Calculated properties

* CrSO5H [Cc, #9]: PBE formation energy per atom -1.45 eV atom⁻¹
* Bi2O3 [Pnma]: r²SCAN formation energy per atom -1.24 eV atom⁻¹; vs experimental value: Bi2O3 (P21/c): formation enthalpy = -573.9 kJ/mol, or -1.19 eV/atom
* FeLi2F4 [C2, #5]: r²SCAN+U formation energy per atom -2.86 eV atom⁻¹
* Mn2CsF6 [Fd-3m, #227]: r²SCAN formation energy per atom -2.99 eV atom⁻¹